Simulation summary

The (001) surface plane of B20 nickel monosilicide (P2_13, no. 198) (6.7 Å slab) was studied in optPBE-vdW, where its density of states within about 0.2 eV of the Fermi energy equals 0.379 states/eV per atom.
Within HSE, the (100) surface plane of MgLaGa2Al (I-4m2, no. 119) (10.8 Å slab) (remark: doubtful) is found to have a density of states within about 0.2 eV of the Fermi energy of 0.270 states/eV per atom.
The (101) surface plane of Co5CuGa4 (P4/mmm, no. 123) (11.1 Å slab) was studied in BEEF-vdW, where its density of states within about 0.2 eV of the Fermi energy equals 0.788 states/eV per atom, its spin polarization around the Fermi energy equals -37.18 % and its maximum local spin moment equals 1.617 μ_B.
The (111) surface plane of L12 Fe3Ge (8.3 Å slab) was studied in WC, where its density of states within about 0.2 eV of the Fermi energy equals 0.698 states/eV per atom, its spin polarization around the Fermi energy equals -46.08 % and its maximum local spin moment equals 2.290 μ_B.
Within HSEsol, the (100) surface plane of SrRuIrSi2 (I-4m2, no. 119) (12.5 Å slab) is found to have a density of states within about 0.2 eV of the Fermi energy of 0.364 states/eV per atom.
Within GGA-PBEsol, the (110) surface plane of VMn5Ga4 (P4/mmm, no. 123) (6.0 Å slab) (remark: doubtful) is found to have a density of states within about 0.2 eV of the Fermi energy of 0.766 states/eV per atom, a spin polarization around the Fermi energy of -28.93 % and a maximum local spin moment of 3.164 μ_B.
Ta3Mo3C4 (P4mm) was studied in r²SCAN, where its density of states within about 0.2 eV of the Fermi energy equals 0.496 states/eV per atom.
The (100) surface plane of BaCoSi2 (Pmmn, no. 59) (9.7 Å slab) was studied in LDA, where its density of states within about 0.2 eV of the Fermi energy equals 0.803 states/eV per atom.
CoZnSn (Ama2, no. 40) was studied in GGA-PBEsol, where its density of states within about 0.2 eV of the Fermi energy equals 0.561 states/eV per atom, its VRH shear modulus G equals 49.27 GPa, its modulus of elasticity (Hill average) equals 127.8 GPa, its isotropic Poisson ratio (VRH) equals 0.297, its polycrystalline longitudinal sound velocity equals 4.572 km/s and its aggregate shear-wave velocity VS equals 2.456 km/s.
The (11-20) surface plane of TiCu2Al4 (R3m, no. 160) (4.2 Å slab) was studied in GGA-PBEsol, where its density of states within about 0.2 eV of the Fermi energy equals 0.696 states/eV per atom.
The (101) surface of Ir3Co4 (I4/mmm) (7.9 Å film) was studied in GGA-PBEsol, where its density of states within about 0.2 eV of the Fermi energy equals 1.486 states/eV per atom, its spin polarization around the Fermi energy equals -19.36 % and its maximum local spin moment equals 1.811 μ_B.
Within HISS, the (110) surface of Co4Ga3Al (P4/mmm) (6.0 Å film) is found to have a density of states within about 0.2 eV of the Fermi energy of 0.268 states/eV per atom.
The (100) surface plane of Zn2In3 (P4/mbm, no. 127) (3.6 Å slab) was studied in HSE (remark: doubtful), where its density of states within about 0.2 eV of the Fermi energy equals 0.579 states/eV per atom.
The (11-20) surface plane of Ag2PdSn (P-6m2, no. 187) (7.5 Å slab) was studied in GGA-PBEsol (remark: doubtful), where its density of states within about 0.2 eV of the Fermi energy equals 0.481 states/eV per atom.
Within HSE, TiNbAl (P6_3/mmc, no. 194) is found to have a density of states within about 0.2 eV of the Fermi energy of 0.253 states/eV per atom.
Within r²SCAN, the (001) surface plane of MgCu4P2 (P4_2/mnm, no. 136) (7.4 Å slab) is found to have a density of states within about 0.2 eV of the Fermi energy of 0.359 states/eV per atom.
Within r²SCAN, a slab cut parallel to the (11-20) plane of RhPd (film thickness ~10 Å) is found to have a density of states within about 0.2 eV of the Fermi energy of 1.695 states/eV per atom.
Within HSE, the (10-10) surface plane of Mg3PtGa3Ge2 (P-62m, no. 189) (11.7 Å slab) is found to have a density of states within about 0.2 eV of the Fermi energy of 0.167 states/eV per atom.
Within r²SCAN, a slab cut parallel to the (100) plane of V3Ga2 (t ≈ 10 Å, outermost Ga atoms replaced with In) is found to have a density of states within about 0.2 eV of the Fermi energy of 0.789 states/eV per atom.
Within GGA-PBEsol, the (100) surface plane of Pt5Zn2Al (Pbam, no. 55) (10.8 Å slab) is found to have a density of states within about 0.2 eV of the Fermi energy of 0.510 states/eV per atom.
The (11-20) surface plane of SrNiCu2 (R3m, no. 160) (6.2 Å slab) was studied in AM05, where its density of states within about 0.2 eV of the Fermi energy equals 0.627 states/eV per atom.
A (100) film of Ir4Al (about 9 Å thick ({310} on the underlying cubic axes), with Co for the outermost Ir) was studied in vdW-DF, where its density of states within about 0.2 eV of the Fermi energy equals 1.106 states/eV per atom, its spin polarization around the Fermi energy equals -26.19 % and its maximum local spin moment equals 1.686 μ_B.
Within WC, the (100) surface plane of LaPd4Sn2 (P4_2/mnm, no. 136) (12.0 Å slab) is found to have a density of states within about 0.2 eV of the Fermi energy of 0.530 states/eV per atom.
Ti4TaCo5 (P4/mmm, no. 123) was studied in GGA-PBEsol, where its density of states within about 0.2 eV of the Fermi energy equals 0.981 states/eV per atom, its spin polarization around the Fermi energy equals 15.00 % and its maximum local spin moment equals 0.747 μ_B.
Hf3Se2 (I4/mmm, no. 139) was studied in HSE06+D3(BJ), where its density of states within about 0.2 eV of the Fermi energy equals 0.248 states/eV per atom.
Within GGA-PBEsol, the (001) surface plane of rock-salt thorium mononitride (Fm-3m, no. 225) (10.2 Å slab) is found to have a density of states within about 0.2 eV of the Fermi energy of 0.574 states/eV per atom.
Within GGA-PBEsol, the (001) surface plane of AuCu3In (Imma, no. 74) (6.4 Å slab) is found to have a density of states within about 0.2 eV of the Fermi energy of 0.299 states/eV per atom.
Within HSE03, the (100) surface plane of BaMnP (P4/nmm, no. 129) (5.7 Å slab) is found to have a density of states within about 0.2 eV of the Fermi energy of 0.534 states/eV per atom, a spin polarization around the Fermi energy of -18.63 % and a maximum local spin moment of 3.491 μ_B.
The (100) surface of D022 MoNi3 (I4/mmm) (7.1 Å film) was studied in r²SCAN, where its density of states within about 0.2 eV of the Fermi energy equals 0.799 states/eV per atom.
The (10-10) surface plane of Fe5Sn (P-3m1, no. 164) (14.2 Å slab) was studied in SOGGA, where its density of states within about 0.2 eV of the Fermi energy equals 0.802 states/eV per atom, its spin polarization around the Fermi energy equals -36.91 % and its maximum local spin moment equals 2.621 μ_B.
Within HSE, the (010) surface plane of TiPtSi2 (Pmn2_1, no. 31) (16.7 Å slab) is found to have a density of states within about 0.2 eV of the Fermi energy of 0.404 states/eV per atom.
The (10-10) surface plane of Sc3NiAu2 (P-3m1, no. 164) (12.1 Å slab) was studied in HSEsol, where its density of states within about 0.2 eV of the Fermi energy equals 0.554 states/eV per atom.